We ran DFT-HSE06 on Li4CsI3Cl2 (P-4m2) and found that its calculated min. direct gap is 5.39 eV. When AuKSe (P63/mmc) is calculated with DFT-r2SCAN, the ΔHf is -0.78 eV atom⁻¹.